DFT results

isolated Co adatom on Pt(100)
functional: GGA-PBEsol
remark: the same calculation in r2SCAN+rVV10 missed its lab check on metal adatoms
energy change on adsorbing an isolated atom on the surface (negative if bound): -5.435 eV

a single W adatom on two layers of pseudomorphic Cu on Ru(0001)
functional: GGA-PBEsol
remark: the same calculation in r2SCAN+rVV10 missed its lab check on metal adatoms; the adatom is metastable, as it's lower once it enters or rearranges the surface; it's partly embedded in the top layer; functionals disagree on its spin; the added element's arrangement is assumed
energy change on adsorbing an isolated atom on the surface (negative if bound): -4.284 eV

isolated Ag adatom on Al(111) under 1.5% biaxial tensile strain
functional: GGA-PBEsol
remark: the same calculation in r2SCAN+rVV10 missed its lab check on metal adatoms
energy change on adsorbing an isolated atom on the surface (negative if bound): -2.559 eV

isolated Bi adatom on Cu(110)
functional: RPBE
remark: the same calculation in r2SCAN+rVV10 missed its lab check on metal adatoms
energy change on adsorbing an isolated atom on the surface (negative if bound): -3.028 eV